{"compound": "polar orthorhombic (Pca21) HfO2 with In on 6.25% of the cation sites and compensating vacancies on 1.56% of the O sites", "system": "(111) film at 0% biaxial strain, one quasi-random Hf30In2O63 cell, single domain, axis 1 the long one and 3 along the polarization as counted from fluorite", "method": "DFT-LDA", "remark": "not checked against measurements", "e33 [C/m²]": -1.30, "e31 [C/m²]": -1.15, "e32 [C/m²]": -1.18, "e15 [C/m²]": -0.08, "e24 [C/m²]": 0.66}